Simulation summary

PdPt2Cr [P4/mmm, tetragonal] was studied in PBEsol, where its magnetization M equals 0.6 Bohr magnetons per atom. Hg2Cd2SeTe3 [Fmm2] was studied in PBEsol, where its bulk modulus B equals 44 GPa.